Relaxed structures from a DFT study of interstitial O near the interface of Al2SiO5 on GaN(0001)

They can include metastable forms and reference structures, such as a clean host or a free molecule. Learned potentials proposed many of the starting structures, and made any amorphous part.

A periodic cell (Al30Ga75H4N75O77Si15), relaxed in r2SCAN:
276
Lattice="11.4785 0 0 -0.4415 11.47 0 0.5053 -0.5656 23.5528" pbc="T T T"
N 0.477 1.692 0.037
N 3.56 0.973 0.096
N 2.691 3.994 0.087
N 8.058 5.596 0.081
N 10.219 7.892 0.102
N 7.174 8.659 0.084
N 0.942 10.164 0.102
N 9.362 10.916 0.127
Ga 5.388 1.492 0.514
Ga 7.599 3.76 0.482
Ga 8.474 0.784 0.584
Ga 10.699 3.048 0.632
Ga 4.484 4.564 0.564
Ga 1.41 5.362 0.64
Ga 9.848 6.05 0.645
Ga 6.672 6.869 0.631
Ga 3.61 7.558 0.57
Ga 5.819 9.933 0.583
Ga 2.775 10.595 0.642
Ga 2.224 2.239 0.707
Ga 0.542 8.346 0.706
Ga 8.882 9.134 0.758
Ga -0.362 11.434 0.753
N 8.477 0.727 2.547
N 5.38 1.492 2.492
N 7.579 3.759 2.466
N 4.51 4.518 2.525
N 2.275 2.227 2.63
N 10.686 3.011 2.587
N 1.421 5.32 2.595
N 9.81 6.065 2.593
N 6.707 6.836 2.587
N 3.607 7.585 2.553
N 0.533 8.359 2.631
N 5.818 9.913 2.559
N 2.737 10.644 2.588
N 0.081 -0.054 2.665
N 8.92 9.134 2.671
Ga 6.703 0.222 3.181
Ga 3.629 0.96 3.208
Ga 8.906 2.51 3.184
Ga 5.83 3.258 3.168
Ga 2.744 4.025 3.199
Ga 11.136 4.793 3.222
Ga 8.026 5.544 3.174
Ga 4.937 6.31 3.177
Ga 1.868 7.087 3.247
Ga 7.127 8.624 3.22
Ga 4.066 9.366 3.201
Ga 0.514 1.737 3.271
Ga 10.244 7.843 3.257
Ga 0.98 10.143 3.262
Ga 9.34 10.927 3.263
N 6.709 0.205 5.143
N 8.915 2.493 5.14
N 5.828 3.254 5.124
N 8.036 5.536 5.134
N 4.936 6.302 5.131
N 3.621 0.952 5.164
N 0.526 1.718 5.212
N 2.741 4.01 5.156
N 11.135 4.777 5.168
N 1.858 7.08 5.19
N 10.252 7.845 5.198
N 7.142 8.609 5.172
N 4.058 9.368 5.16
N 0.974 10.141 5.204
N 9.355 10.909 5.2
Ga 11.562 -0.069 5.848
Ga 8.471 0.715 5.802
Ga 5.383 1.477 5.783
Ga 2.302 2.231 5.817
Ga 10.676 2.999 5.803
Ga 7.588 3.757 5.781
Ga 4.504 4.526 5.782
Ga 1.424 5.287 5.8
Ga 9.803 6.05 5.784
Ga 6.699 6.81 5.768
Ga 3.635 7.58 5.799
Ga 0.543 8.357 5.837
Ga 8.911 9.116 5.809
Ga 5.818 9.887 5.795
Ga 2.743 10.639 5.826
N 5.375 1.475 7.729
N 7.592 3.741 7.732
N 4.497 4.518 7.732
N 1.427 5.279 7.745
N 9.819 6.044 7.727
N 6.697 6.795 7.715
N 3.641 7.564 7.739
N 5.818 9.879 7.746
N 11.555 -0.085 7.808
N 8.486 0.7 7.752
N 2.296 2.216 7.783
N 10.685 2.986 7.751
N 0.56 8.363 7.787
N 8.924 9.102 7.757
N 2.737 10.628 7.787
Ga 6.706 0.208 8.349
Ga 8.042 5.539 8.325
Ga 7.147 8.578 8.349
Ga 3.635 0.937 8.406
Ga 0.516 1.706 8.4
Ga 8.925 2.482 8.389
Ga 5.815 3.256 8.376
Ga 2.747 4.013 8.397
Ga 11.143 4.768 8.364
Ga 4.941 6.287 8.408
Ga 1.886 7.062 8.386
Ga 10.265 7.829 8.37
Ga 4.058 9.331 8.41
Ga 9.335 10.875 8.433
Ga 0.979 10.145 8.47
N 6.699 0.225 10.275
N 5.81 3.262 10.322
N 11.162 4.754 10.314
N 8.067 5.542 10.252
N 1.899 7.048 10.313
N 10.302 7.812 10.308
N 7.137 8.553 10.275
N 3.635 0.927 10.369
N 0.499 1.691 10.362
N 8.939 2.486 10.35
N 2.741 4.006 10.366
N 4.939 6.257 10.366
N 4.054 9.292 10.355
N 9.295 10.853 10.414
N 0.969 10.169 10.481
Ga 5.832 9.865 10.845
Ga 2.284 2.207 10.888
Ga 7.59 3.788 10.878
Ga 9.825 6.039 10.863
Ga 6.715 6.779 10.909
Ga 0.583 8.315 10.932
Ga 11.477 -0.069 11.044
Ga 8.426 0.709 10.978
Ga 5.397 1.464 10.953
Ga 10.693 3.001 10.978
Ga 1.431 5.3 10.953
Ga 8.889 9.01 11.005
Ga 4.498 4.507 11.052
Ga 3.637 7.522 11.111
Ga 2.807 10.598 11.07
H 8.952 8.611 12.475
O 6.056 10.197 12.565
O 7.563 3.816 12.727
O 9.796 5.659 12.707
O 6.848 6.414 12.7
O 1.014 8.149 12.724
O 5.462 1.8 12.818
O 2.239 2.09 12.751
O 3.352 10.512 12.814
O 11.082 0.366 12.892
O 8.332 1.068 12.853
O 11.101 3.141 12.88
O 4.184 4.139 12.926
O 1.201 5.436 12.853
O 3.593 7.066 12.889
Al 0.617 1.762 13.505
Al 7.109 2.247 13.463
Al 11.154 4.815 13.472
Al 8.196 5.419 13.517
Al 3.872 2.242 13.611
Al 2.179 6.629 13.785
Al 9.513 0.162 13.877
O 8.16 10.072 14.022
Si 0.58 8.806 14.136
Si 6.478 10.047 14.065
Al 6.381 7.044 14.321
O 1.345 10.212 14.339
Si 2.882 10.806 14.305
O 10.516 8.877 14.369
Si 4.311 4.747 14.455
O 8.16 7.031 14.634
O 3.454 0.898 14.654
O 5.983 8.653 14.699
Al 8.885 8.624 14.845
O 8.753 4.462 14.888
O 5.592 5.583 14.861
O 6.464 -0.228 15.018
O 7.108 2.461 15.139
O 2.968 5.476 15.077
O 1.163 7.529 15.058
O 0.772 1.681 15.178
O 4.123 3.241 15.166
O 11.217 5.185 15.247
O 9.722 0.724 15.459
O 3.573 10.211 15.706
Si 9.789 4.703 16.021
Al 0.128 6.69 16.41
O 8.842 9.258 16.42
Al 1.073 0.748 16.535
Al 5.212 11.032 16.526
Si 6.686 2.388 16.641
Al 3.648 2.305 16.744
O 5.331 1.45 16.832
O 10.118 3.299 16.835
O 0.769 10.486 16.781
O 1.801 3.431 16.937
Al 9.53 1.363 16.992
Al 2.825 4.941 16.959
O 9.746 6.05 16.954
O 2.694 0.883 17.267
O 1.509 6.099 17.332
Al 2.692 10.549 17.265
O 6.595 3.758 17.444
O 11.196 8.063 17.41
O 7.816 1.536 17.542
O 6.589 10.071 17.541
O 3.948 6.431 17.602
O 6.794 6.648 17.595
Al 0.265 3.189 17.683
Si 8.189 9.674 17.783
O 11.333 1.333 17.856
O 3.997 3.721 17.858
Si 0.453 9.348 17.913
O 4.247 10.71 18.032
O 2.094 8.977 18.078
Al 8.47 6.68 18.201
O 9.386 -0.315 18.297
Al 2.482 7.24 18.33
Si 5.404 6.776 18.376
Al 5.505 3.913 18.782
O 8.41 8.401 18.776
O 5.054 8.215 19.01
Al 5.476 9.966 19.022
O 11.297 4.047 19.12
Al 10.84 0.081 19.225
O 11.373 10.155 19.164
O 8.851 5.281 19.278
Al 7.617 1.449 19.403
O 9.133 2.495 19.538
O 5.471 5.548 19.52
Si 9.758 4.043 19.667
O 6.957 -0.185 19.765
O 6.331 2.618 19.911
O 2.044 6.82 19.884
O 4.663 9.941 20.703
O 10.88 0.846 20.86
O 4.538 3.467 21.195
O 1.933 -0.437 21.342
O 8.016 1.194 21.295
O 1.488 2.6 21.29
O 10.145 3.768 21.294
O 2.131 4.913 21.431
Al 5.668 5.903 21.444
O 11.587 6.154 21.424
O 9.22 7.35 21.353
O 6.235 7.605 21.358
O 7.927 9.926 21.39
Si 7.318 -0.332 21.514
Al 9.592 2.003 21.492
Si 6.112 3.19 21.514
O 6.883 4.592 21.474
Si 2.375 6.589 21.456
O 4.038 6.64 21.455
O 11.458 8.802 21.526
Al 0.385 4.383 21.617
Al 4.514 8.386 21.624
O 2.584 8.499 21.554
Al 1.004 0.984 21.722
Al 7.805 8.24 21.747
O 5.209 10.815 21.739
Al 2.948 3.448 21.805
Si 10.706 7.396 21.895
Si 1.382 9.532 21.906
H 4.042 0.348 22.631
H 8.537 5.075 22.614
H 9.868 10.284 22.661
N 6.296 2.683 23.233
N 7.252 -0.286 23.439
N 9.498 1.965 23.419
N 2.294 6.573 23.437
N 11.675 4.235 23.538
N 5.466 5.746 23.501
N 4.581 8.781 23.51

A periodic cell (Al30Ga75H4N75O77Si15, charge +2), relaxed in r2SCAN:
276
Lattice="11.4785 0 0 -0.4415 11.47 0 0.5053 -0.5656 23.5528" pbc="T T T"
N 3.58 0.926 0.032
N 7.249 8.618 0.04
N 0.441 1.704 0.106
N 2.688 3.969 0.081
N 8.074 5.561 0.086
N 10.289 7.853 0.057
N 9.384 10.886 0.074
Ga 8.459 0.737 0.498
Ga 5.38 1.486 0.506
Ga 7.558 3.742 0.549
Ga 3.646 7.528 0.527
Ga 4.499 4.509 0.584
Ga 1.41 5.3 0.624
Ga 9.875 6.018 0.612
Ga 6.706 6.839 0.62
Ga 0.595 8.35 0.629
Ga 5.862 9.85 0.56
Ga 2.812 10.551 0.565
Ga 2.234 2.2 0.692
Ga 10.658 3.04 0.666
Ga 8.948 9.095 0.718
Ga -0.321 11.387 0.7
N 8.473 0.694 2.483
N 5.396 1.444 2.485
N 7.593 3.746 2.52
N 3.622 7.557 2.522
N 5.852 9.883 2.526
N 2.76 10.612 2.534
N 2.293 2.193 2.617
N 10.681 2.992 2.609
N 4.507 4.499 2.554
N 1.427 5.297 2.58
N 9.827 6.046 2.572
N 6.724 6.815 2.581
N 0.57 8.336 2.571
N 8.953 9.105 2.636
N -0.339 11.379 2.625
Ga 6.72 0.189 3.17
Ga 3.644 0.92 3.19
Ga 0.526 1.702 3.243
Ga 8.904 2.472 3.18
Ga 5.832 3.227 3.165
Ga 2.749 3.996 3.197
Ga 11.143 4.775 3.221
Ga 8.047 5.53 3.182
Ga 4.952 6.286 3.17
Ga 1.887 7.063 3.224
Ga 10.283 7.822 3.225
Ga 7.164 8.598 3.201
Ga 4.085 9.339 3.165
Ga 1.008 10.115 3.226
Ga 9.358 10.904 3.219
N 6.722 0.183 5.13
N 8.922 2.467 5.134
N 5.833 3.232 5.123
N 8.049 5.528 5.143
N 4.949 6.29 5.129
N 4.074 9.35 5.131
N 3.631 0.929 5.15
N 0.537 1.697 5.191
N 2.743 3.99 5.154
N 11.145 4.764 5.165
N 1.871 7.063 5.172
N 10.273 7.832 5.175
N 7.161 8.595 5.154
N 0.992 10.12 5.176
N 9.368 10.893 5.167
Ga 11.576 -0.088 5.827
Ga 8.483 0.693 5.793
Ga 5.39 1.456 5.777
Ga 2.309 2.209 5.811
Ga 10.686 2.98 5.789
Ga 7.595 3.741 5.771
Ga 4.508 4.512 5.776
Ga 1.432 5.275 5.799
Ga 9.816 6.044 5.78
Ga 6.707 6.805 5.77
Ga 3.643 7.57 5.794
Ga 0.558 8.345 5.827
Ga 8.927 9.105 5.792
Ga 5.828 9.87 5.784
Ga 2.756 10.619 5.816
N 8.501 0.685 7.74
N 5.384 1.46 7.722
N 10.698 2.975 7.737
N 7.601 3.732 7.721
N 4.504 4.51 7.725
N 1.439 5.271 7.743
N 9.834 6.036 7.723
N 6.706 6.795 7.721
N 3.648 7.558 7.737
N 8.935 9.091 7.747
N 5.83 9.864 7.737
N 11.573 -0.1 7.79
N 2.308 2.201 7.777
N 0.572 8.353 7.781
N 2.752 10.61 7.778
Ga 6.721 0.194 8.344
Ga 8.055 5.529 8.318
Ga 3.645 0.918 8.41
Ga 0.527 1.693 8.397
Ga 8.94 2.471 8.379
Ga 5.824 3.244 8.369
Ga 2.756 4 8.401
Ga 11.157 4.754 8.367
Ga 4.947 6.275 8.411
Ga 1.895 7.049 8.398
Ga 10.278 7.821 8.368
Ga 7.159 8.578 8.36
Ga 4.075 9.32 8.426
Ga 9.356 10.868 8.423
Ga 0.996 10.134 8.475
N 8.076 5.544 10.239
N 6.713 0.221 10.264
N 8.948 2.486 10.334
N 5.813 3.263 10.311
N 11.17 4.75 10.311
N 1.9 7.044 10.325
N 10.312 7.804 10.309
N 7.151 8.562 10.302
N 3.641 0.91 10.374
N 0.503 1.688 10.354
N 2.744 4.002 10.365
N 4.941 6.254 10.365
N 4.073 9.288 10.374
N 9.315 10.853 10.398
N 0.983 10.164 10.483
Ga 5.403 1.462 10.942
Ga 2.287 2.201 10.887
Ga 7.596 3.79 10.861
Ga 9.832 6.031 10.871
Ga 6.718 6.774 10.905
Ga 5.839 9.88 10.893
Ga 8.44 0.709 10.966
Ga 10.698 3.001 10.987
Ga 1.432 5.293 10.98
Ga 0.588 8.318 10.952
Ga 8.91 9.025 10.996
Ga 11.492 -0.067 11.054
Ga 4.498 4.504 11.066
Ga 3.636 7.518 11.13
Ga 2.816 10.59 11.111
H 9.047 8.664 12.48
O 6.033 10.328 12.601
O 2.236 2.086 12.742
O 7.574 3.821 12.704
O 9.794 5.669 12.709
O 6.844 6.401 12.686
O 0.964 8.161 12.748
O 8.357 1.069 12.831
O 5.461 1.807 12.797
O 11.098 0.366 12.9
O 11.096 3.15 12.881
O 4.161 4.155 12.93
O 1.185 5.435 12.876
O 3.569 7.059 12.901
O 3.333 10.438 12.862
Al 7.12 2.247 13.413
Al 0.62 1.778 13.515
Al 11.134 4.82 13.51
Al 8.194 5.417 13.518
Al 3.868 2.234 13.601
Al 2.159 6.63 13.811
Al 9.52 0.168 13.882
O 8.155 10.068 14.001
Si 6.464 10.063 14.095
Si 0.559 8.806 14.175
Al 6.355 7.033 14.298
O 1.352 10.186 14.413
Si 2.883 10.787 14.357
Si 4.285 4.75 14.47
O 10.496 8.883 14.45
O 3.455 0.886 14.634
O 8.133 7.022 14.627
O 5.942 8.642 14.628
O 8.77 4.458 14.879
O 5.568 5.587 14.86
Al 8.85 8.614 14.863
O 6.504 -0.283 15.148
O 7.138 2.392 15.082
O 4.105 3.23 15.143
O 2.95 5.49 15.124
O 1.154 7.526 15.079
O 0.782 1.765 15.188
O 11.189 5.242 15.285
O 9.744 0.741 15.462
O 3.577 10.269 15.805
Si 9.757 4.746 16.05
Al 0.089 6.753 16.434
O 8.613 9.237 16.42
Al 1.083 0.899 16.59
Si 6.707 2.427 16.577
Al 5.189 11.061 16.633
Al 3.701 2.368 16.747
O 5.348 1.497 16.844
O 0.73 10.639 16.826
O 10.087 3.37 16.901
Al 9.518 1.358 17.008
O 1.715 3.523 17.031
Al 2.742 5.02 16.989
O 9.678 6.101 16.976
O 6.622 3.876 17.231
O 2.72 0.985 17.292
O 11.094 8.179 17.333
Al 2.655 10.631 17.336
O 1.44 6.184 17.449
O 7.808 1.601 17.532
O 4.008 3.873 17.738
O 3.883 6.617 17.733
O 6.691 6.796 17.737
Al 11.676 3.267 17.783
Si 8.145 9.702 17.838
O 6.529 10.116 17.752
O 11.302 1.408 17.914
Si 0.366 9.445 17.877
O 1.991 9.012 17.986
O 9.382 -0.293 18.244
Al 8.415 6.743 18.227
O 4.206 10.767 18.179
Al 2.394 7.339 18.449
Si 5.314 6.891 18.545
Al 5.56 4.063 18.59
O 8.437 8.448 18.835
O 11.277 4.123 19.248
Al 5.435 10.071 19.214
O 11.305 10.197 19.18
Al 10.771 0.131 19.264
O 8.774 5.333 19.298
Al 7.521 1.704 19.371
O 4.993 8.285 19.365
O 9.108 2.573 19.516
O 6.178 2.79 19.646
O 5.398 5.561 19.561
Si 9.701 4.12 19.713
O 7.073 0.052 19.93
O 2.108 7.015 20.089
O 2.502 9.493 20.282
O 10.636 0.909 20.908
O 5.373 10.012 21.097
O 1.367 2.603 21.316
O 10.06 3.845 21.341
O 2.352 4.721 21.273
O 9.4 7.28 21.292
O 6.428 7.43 21.349
O 8.053 9.871 21.345
O 1.667 -0.266 21.414
O 7.612 1.882 21.369
O 4.583 2.565 21.426
O 0.21 8.648 21.43
Al 9.385 2.153 21.525
Si 6.212 2.877 21.515
Al 0.43 4.242 21.534
O 6.709 4.414 21.511
Al 5.701 5.815 21.48
O 0.302 6.03 21.459
Si 2.456 6.331 21.5
O 4.096 6.662 21.508
Al 4.811 8.353 21.494
Si 6.767 10.826 21.472
O 3.054 9.036 21.563
Al 7.974 8.151 21.689
Si 1.449 9.655 21.712
Al 0.735 1.071 21.813
Al 3.028 3.192 21.785
Si 10.88 7.306 21.852
H 4.041 0.389 22.564
H 8.556 5.004 22.618
H 9.883 10.246 22.608
N 7.18 -0.343 23.262
N 9.452 1.947 23.432
N 6.301 2.681 23.431
N 2.331 6.522 23.359
N 11.686 4.188 23.508
N 5.492 5.701 23.528
N 4.653 8.721 23.476
N 1.496 9.578 23.535

A periodic cell (Al30Ga75H4N75O77Si15), relaxed in r2SCAN:
276
Lattice="11.4785 0 0 -0.4415 11.47 0 0.5053 -0.5656 23.5528" pbc="T T T"
N 3.604 0.921 0.043
N 0.485 1.668 0.05
N 2.704 3.969 0.097
N 8.086 5.563 0.084
N 10.288 7.851 0.062
N 7.253 8.649 0.081
N 1.007 10.14 0.065
N 9.405 10.888 0.114
Ga 7.584 3.736 0.538
Ga 8.479 0.729 0.573
Ga 5.397 1.475 0.558
Ga 10.696 3.008 0.636
Ga 4.521 4.513 0.578
Ga 1.427 5.306 0.634
Ga 9.888 6.016 0.614
Ga 6.728 6.859 0.636
Ga 3.676 7.532 0.557
Ga 5.871 9.88 0.607
Ga 2.84 10.546 0.603
Ga 2.26 2.188 0.689
Ga 0.593 8.334 0.655
Ga 8.962 9.095 0.743
Ga -0.309 11.39 0.731
N 8.494 0.695 2.537
N 5.401 1.455 2.522
N 7.604 3.741 2.508
N 4.526 4.498 2.546
N 3.633 7.554 2.545
N 2.302 2.194 2.617
N 10.7 2.983 2.589
N 1.439 5.297 2.585
N 9.837 6.041 2.574
N 6.739 6.817 2.59
N 0.575 8.33 2.591
N 5.86 9.886 2.573
N 2.772 10.617 2.568
N -0.328 11.384 2.649
N 8.966 9.104 2.66
Ga 6.728 0.193 3.197
Ga 3.647 0.925 3.212
Ga 8.925 2.479 3.189
Ga 5.845 3.236 3.179
Ga 2.763 3.998 3.193
Ga 11.154 4.769 3.214
Ga 8.058 5.527 3.181
Ga 4.964 6.286 3.176
Ga 1.896 7.062 3.236
Ga 10.288 7.815 3.24
Ga 7.172 8.599 3.22
Ga 4.093 9.338 3.189
Ga 1.017 10.114 3.24
Ga 9.372 10.9 3.248
Ga 0.538 1.707 3.255
N 8.932 2.472 5.144
N 5.843 3.236 5.134
N 8.058 5.523 5.141
N 4.958 6.287 5.133
N 6.729 0.187 5.154
N 3.635 0.932 5.168
N 0.545 1.699 5.202
N 2.753 3.991 5.154
N 11.153 4.76 5.162
N 1.878 7.061 5.181
N 10.28 7.826 5.186
N 7.169 8.592 5.171
N 4.079 9.348 5.153
N 0.995 10.119 5.189
N 9.376 10.891 5.189
Ga 11.584 -0.088 5.835
Ga 8.494 0.694 5.801
Ga 5.398 1.459 5.784
Ga 2.317 2.213 5.815
Ga 10.696 2.982 5.795
Ga 7.606 3.741 5.777
Ga 4.517 4.512 5.779
Ga 1.44 5.271 5.797
Ga 9.826 6.035 5.78
Ga 6.718 6.796 5.77
Ga 3.652 7.562 5.795
Ga 0.566 8.339 5.831
Ga 8.938 9.098 5.802
Ga 5.839 9.866 5.79
Ga 2.761 10.617 5.821
N 5.383 1.466 7.729
N 10.699 2.979 7.746
N 7.603 3.733 7.73
N 4.505 4.511 7.731
N 1.438 5.272 7.746
N 9.834 6.035 7.725
N 6.707 6.79 7.72
N 3.648 7.552 7.739
N 5.832 9.867 7.742
N 11.569 -0.095 7.799
N 8.502 0.689 7.751
N 2.305 2.208 7.784
N 0.574 8.351 7.784
N 8.939 9.091 7.753
N 2.748 10.614 7.784
Ga 6.718 0.198 8.336
Ga 8.056 5.533 8.318
Ga 3.641 0.924 8.402
Ga 0.524 1.698 8.395
Ga 8.938 2.475 8.379
Ga 5.823 3.25 8.368
Ga 2.755 4.007 8.399
Ga 11.156 4.76 8.367
Ga 4.948 6.278 8.406
Ga 1.895 7.052 8.395
Ga 10.279 7.82 8.367
Ga 7.161 8.572 8.35
Ga 4.071 9.319 8.405
Ga 9.351 10.865 8.427
Ga 0.989 10.133 8.465
N 8.074 5.547 10.245
N 6.704 0.226 10.26
N 8.944 2.488 10.34
N 5.811 3.265 10.316
N 11.167 4.755 10.32
N 1.9 7.045 10.33
N 10.307 7.809 10.305
N 7.146 8.557 10.284
N 4.064 9.284 10.348
N 3.633 0.917 10.37
N 0.497 1.692 10.359
N 2.742 4.006 10.37
N 4.938 6.256 10.367
N 9.303 10.852 10.41
N 0.968 10.162 10.477
Ga 5.838 9.87 10.844
Ga 5.397 1.463 10.933
Ga 2.282 2.205 10.88
Ga 7.596 3.793 10.858
Ga 9.83 6.04 10.865
Ga 6.716 6.777 10.897
Ga 0.583 8.313 10.941
Ga 11.483 -0.066 11.042
Ga 8.431 0.71 10.955
Ga 10.693 3.006 10.982
Ga 1.432 5.295 10.979
Ga 8.903 9.01 11.003
Ga 4.499 4.507 11.058
Ga 3.641 7.522 11.119
Ga 2.808 10.584 11.059
H 8.989 8.622 12.478
O 6.009 10.275 12.559
O 2.215 2.117 12.741
O 7.569 3.832 12.707
O 9.788 5.687 12.715
O 6.826 6.409 12.688
O 8.325 1.077 12.828
O 5.442 1.822 12.792
O 0.96 8.142 12.752
O 3.286 10.386 12.809
O 11.079 0.383 12.891
O 11.078 3.165 12.89
O 4.153 4.163 12.94
O 1.186 5.439 12.89
O 3.574 7.069 12.902
Al 7.096 2.26 13.409
Al 0.602 1.792 13.507
Al 11.125 4.836 13.51
Al 8.183 5.431 13.515
Al 3.85 2.252 13.597
Al 2.151 6.663 13.798
Al 9.5 0.176 13.856
Si 6.454 10.072 14.047
O 8.139 10.087 13.995
Si 0.533 8.813 14.162
Al 6.337 7.046 14.294
Si 2.83 10.778 14.279
O 10.475 8.847 14.446
O 1.27 10.235 14.352
Si 4.268 4.762 14.476
O 3.449 0.866 14.572
O 8.111 7.026 14.635
O 5.959 8.665 14.65
Al 8.82 8.625 14.848
O 8.772 4.479 14.88
O 5.556 5.594 14.87
O 6.452 -0.222 15.03
O 7.088 2.464 15.076
O 2.953 5.524 15.143
O 1.161 7.561 15.091
O 0.774 1.772 15.184
O 4.057 3.244 15.159
O 11.19 5.254 15.298
O 9.74 0.743 15.434
O 3.505 10.206 15.695
Si 9.751 4.756 16.059
Al 0.113 6.751 16.437
O 8.668 9.253 16.414
Al 1.036 0.82 16.537
Al 5.145 11.069 16.5
Si 6.665 2.458 16.573
O 5.307 1.532 16.823
Al 3.626 2.405 16.783
O 0.721 10.557 16.818
O 10.09 3.352 16.867
Al 9.501 1.352 16.974
O 1.771 3.518 17.037
Al 2.781 5.041 17.008
O 9.671 6.095 17.002
O 2.671 0.958 17.226
Al 2.613 10.596 17.244
O 6.625 3.881 17.292
O 1.479 6.192 17.44
O 11.139 8.13 17.405
O 7.788 1.608 17.486
O 6.497 10.133 17.617
Al 11.693 3.23 17.732
O 4.03 3.895 17.798
O 3.918 6.687 17.82
O 6.71 6.831 17.789
Si 8.105 9.72 17.798
O 11.295 1.378 17.871
Si 0.371 9.417 17.947
O 4.173 10.765 17.972
O 9.348 -0.256 18.209
O 2.004 9.055 18.161
Al 8.433 6.759 18.28
Al 2.386 7.337 18.496
Si 5.353 6.963 18.63
Al 5.591 4.068 18.67
O 8.419 8.496 18.824
Al 5.363 10.194 19.099
Al 10.74 0.128 19.24
O 11.24 4.042 19.196
O 11.241 10.187 19.189
Al 7.516 1.571 19.306
O 8.789 5.307 19.329
O 5.059 8.399 19.43
O 9.048 2.505 19.587
O 5.461 5.594 19.608
O 6.255 2.73 19.709
Si 9.695 4.066 19.733
O 7.097 -0.097 19.81
O 2.038 6.934 20.094
O 4.369 10.833 20.488
O 10.715 0.865 20.89
O 1.786 -0.408 21.309
O 1.397 2.581 21.304
O 10.07 3.747 21.344
O 9.345 7.459 21.299
O 7.618 1.488 21.419
O 4.549 2.709 21.372
O 2.276 4.78 21.359
O 11.526 5.971 21.393
O 6.393 7.54 21.398
O 8.029 10.031 21.424
Si 7.285 -0.343 21.538
Al 9.433 2.043 21.527
Si 6.171 2.888 21.525
O 6.767 4.391 21.502
Al 5.773 5.862 21.537
Si 2.53 6.404 21.526
O 4.144 6.658 21.493
Al 4.669 8.458 21.546
O 0.246 8.633 21.463
O 2.915 8.867 21.476
O 5.307 10.277 21.499
Al 0.411 4.256 21.582
Al 0.871 0.971 21.742
Al 7.921 8.301 21.74
Al 2.994 3.25 21.81
Si 10.828 7.327 21.844
Si 1.536 9.558 21.844
H 4.081 0.339 22.572
H 8.569 5.008 22.616
H 9.895 10.264 22.647
N 7.225 -0.323 23.404
N 9.47 1.923 23.432
N 6.314 2.658 23.384
N 2.34 6.532 23.372
N 11.701 4.18 23.523
N 5.519 5.706 23.528
N 4.665 8.724 23.536
